Simulation summary

When W_Nb in TiNbGe2Si2 in C2, #5 (25% W-doped) is calculated with PW91, the mean density of states in a window of roughly ±0.4 eV centred on EF is 0.344 states/eV per atom.
We ran rev-vdW-DF2 on Sb_S (site 2 of 3) in PtSeS in P3m1, #156 (8.33% Sb-doped) and found that its mean density of states in a window of roughly ±0.4 eV centred on EF is 0.246 states/eV per atom.
We ran DFT-LDA on Ta4N5 in I4/m and found that its mean density of states in a window of roughly ±0.4 eV centred on EF is 0.200 states/eV per atom.
We ran r2SCAN meta-GGA on NiRu3Al4 in Im-3m, #229 (remark: doubtful) and found that its mean density of states in a window of roughly ±0.4 eV centred on EF is 0.485 states/eV per atom.
We ran TPSS on Hf_Na in NaFeAs in P4/nmm, #129 (sublattice concentration 1/8) and found that its mean density of states in a window of roughly ±0.4 eV centred on EF is 0.604 states/eV per atom, its total spin moment per cell is 0.000 Bohr magnetons and its highest spin moment of any atom is 2.080 Bohr magnetons.
When TaMo3S6Se2 in Pm, #6 is calculated with r2SCAN+D3(BJ)-ATM+SOC (remark: doubtful), the mean density of states in a window of roughly ±0.4 eV centred on EF is 0.236 states/eV per atom.
When RuPdSi4 in R-3m, #166 is calculated with DFT (PBEsol), the mean density of states in a window of roughly ±0.4 eV centred on EF is 0.351 states/eV per atom.
When TiMoSe2Te2 in P3m1, #156 is calculated with r2SCAN+rVV10, the mean density of states in a window of roughly ±0.4 eV centred on EF is 0.343 states/eV per atom.
We ran PBE+D3(BJ) on neutral H_i in fcc Au (periodic cell with 27 atoms) (remark: doubtful) and found that its mean density of states in a window of roughly ±0.4 eV centred on EF is 0.303 states/eV per atom.
When Cs2RbAgF6 in Fm-3m is calculated with r2SCAN meta-GGA (remark: doubtful: the average over energy may be far from the value at the Fermi level itself, and can even change the other way), the mean density of states in a window of roughly ±0.4 eV centred on EF is 0.545 states/eV per atom.
When RhIrO4 in Cmmm, #65 is calculated with DFT (PBE), the mean density of states in a window of roughly ±0.4 eV centred on EF is 0.485 states/eV per atom.
When Lu_Y in Be2YTaSi2 in P-3m1, #164 (sublattice concentration 1/4) is calculated with DFT (PBEsol), the mean density of states in a window of roughly ±0.4 eV centred on EF is 0.211 states/eV per atom.
We ran DFT (PBE) on Pb substituting for Al (site 2 of 3) in Ga2Al5 in R-3m (20% Pb) and found that its mean density of states in a window of roughly ±0.4 eV centred on EF is 0.429 states/eV per atom.
We ran r2SCAN meta-GGA on TiNbCN in P4/mmm, #123 and found that its mean density of states in a window of roughly ±0.4 eV centred on EF is 0.369 states/eV per atom.
We ran r2SCAN meta-GGA on Br_P in Nb2CP MAX phase (sublattice concentration 1/8) and found that its mean density of states in a window of roughly ±0.4 eV centred on EF is 0.364 states/eV per atom.
We ran DFT (PBEsol) on Al_C in Ge5C in I-4m2, #119 (sublattice concentration 1/5) and found that its mean density of states in a window of roughly ±0.4 eV centred on EF is 0.153 states/eV per atom.
When In2PSb in P3m1 is calculated with DFT (PBE), the mean density of states in a window of roughly ±0.4 eV centred on EF is 0.061 states/eV per atom.
We ran DFT (PBE) on Br_Te in TaMoS2Te2 in P-6m2, #187 (sublattice concentration 1/8) and found that its mean density of states in a window of roughly ±0.4 eV centred on EF is 0.441 states/eV per atom.
When MgCoO2 in R-3m is calculated with DFT (PBE), the mean density of states in a window of roughly ±0.4 eV centred on EF is 0.558 states/eV per atom, the spin polarisation of the electronic states near the Fermi level is -99.41 % and the highest spin moment of any atom is 2.526 Bohr magnetons.
We ran revPBE on Mn_Fe (next to 4 Co, 4 Ni and 4 Pd) in Fe3CoPd4Ni4 in Pmm2, #25 (16.7% Mn-doped) and found that its mean density of states in a window of roughly ±0.4 eV centred on EF is 0.791 states/eV per atom, its spin polarisation of the electronic states near the Fermi level is -55.94 %, its total spin moment per cell is 30.06 Bohr magnetons and its highest spin moment of any atom is 3.269 Bohr magnetons.
When neutral V_Si in GeSiCSn in R3m, #160 (biaxially strained by -2% in the (0001) plane (ordered-cell indices), supercell of 28 atoms) is calculated with DFT (PBE), the mean density of states in a window of roughly ±0.4 eV centred on EF is 0.166 states/eV per atom.
When C15 Be2Ta is calculated with r2SCAN meta-GGA, the mean density of states in a window of roughly ±0.4 eV centred on EF is 0.585 states/eV per atom.
When B_C in Si7C in P-43m, #215 (sublattice concentration 1/4) is calculated with DFT (PBE) (remark: doubtful), the mean density of states in a window of roughly ±0.4 eV centred on EF is 0.141 states/eV per atom.
We ran DFT (PBEsol) on Ti_Nb (site 2 of 2) in Nb3Sb in P4_2/mmc, #131 (8.33% Ti doping, -1.6% biaxial strain in the (001) plane) (remark: doubtful) and found that its mean density of states in a window of roughly ±0.4 eV centred on EF is 0.679 states/eV per atom.